First-principles data

Compound  Space group  Functional  Remark  Excess enthalpy over a mechanical mixture of P4/mmm Zr2CrPt and P4/mmm Zr2CrIr [meV per atom]
Zr6Cr3IrPt2  Cmmm  BLYP  doubtful: it includes the strain energy of another functional's geometry  -0.487